DFT results

Compound  Symmetry  Theory  Average volume per atom [Å³/atom]
Nb2Ru3Al  Cmmm  r²SCAN  15.0
Cs3RbN6I2  P4  GGA-PBEsol  28.3